Sc$_4$Zr$_3$O$_{12}$ (scandium zirconate) (space group No. 2), temperature: 300; r²SCAN; lattice thermal conductivity along c at 300 K by the Boltzmann equation in r2SCAN 3.80 W/(m K)
LiBaSn (space group No. 194); r²SCAN; net magnetic moment 0.26 μB/atom
Ga$_4$GeO$_4$ (space group No. 82), temperature: 300; r²SCAN; lattice thermal conductivity in its best direction at 300 K by the Boltzmann equation in r2SCAN 17.46 W/(m K); mean lattice thermal conductivity with one isotope of each element at 300 K by the Boltzmann equation in r2SCAN 17.63 W/(m K); share of the heat-carrying phonons' scattering that is by four-phonon collisions at 300 K by the Boltzmann equation in r2SCAN 5.0 %; free path beyond which half of the heat is carried at 300 K by the Boltzmann equation in r2SCAN 169.6 nm; lattice thermal conductivity along a at 300 K by the Boltzmann equation in r2SCAN 17.16 W/(m K); lattice thermal conductivity along b at 300 K by the Boltzmann equation in r2SCAN 17.16 W/(m K)
Sn$_{13}$Te$_{10}$S$_3$ (space group No. 146); r2SCAN+rVV10; net magnetic moment 0.00 μB/atom
(OF$_2$)(CF$_4$) (space group No. 36); the Bethe-Salpeter equation for an X-ray absorption spectrum (on r2SCAN's bands); cross-section at the first peak of the O K edge by the Bethe-Salpeter equation 10.62 Mb
Ta$_2$O$_3$ (space group No. 148); r²SCAN; bulk modulus 164 GPa
Ca$_{11}$Bi$_2$O$_{11}$ (space group No. 12); rev-vdW-DF2; formation energy -2.88 eV/atom
AgZnSbTe4 (space group I-4); r²SCAN; volume 34.1 Å³/atom
ordered Na$_{0.5}$Li$_{0.5}$C$_6$ (space group No. 191); r²SCAN; density 2.21 g/cm³; energy above competing phases 9 meV/atom; cohesive energy 6.72 eV/atom; states at Fermi level 0.17 per eV per atom
ScSbTe$_2$I$_2$ (space group No. 12); r2SCAN+D4; net magnetic moment 0.00 μB/atom
MgTaN$_2$(10-13) surface (space group No. 194); r²SCAN; work function 3.58 eV
ordered Rb$_{0.75}$K$_{0.25}$AuZn (space group No. 164); r²SCAN; net magnetic moment 0.00 μB/atom